α-cristobalite SiO2(101) with 4.9 single silanols per nm², reaction Si-O-H* + SiMe3(NMe2) → Si-O-SiMe3* + HNMe2 (next cycle's ligand exchange; following O-H* + SiCl4 → O-SiCl3* + HCl and then O-SiCl3* + H2O → O-SiCl2(OH)* + HCl and then O-SiCl2(OH)* + H2O → O-SiCl(OH)2* + HCl and then O-SiCl(OH)2* + H2O → O-Si(OH)3* + HCl; the grafted Si is bonded to one O of the surface), 1.63 nm² cell by HSE06-D3(BJ)//r²SCAN+rVV10 with a ωB97M-V cluster correction (remark: r2SCAN+rVV10 missed its lab check on barriers; a barrierless path may exist) → activation barrier (from the adsorbed state) 0.75 eV, transition-state energy (relative to the separated reactants) -0.24 eV, reverse barrier (from the adsorbed products) 1.11 eV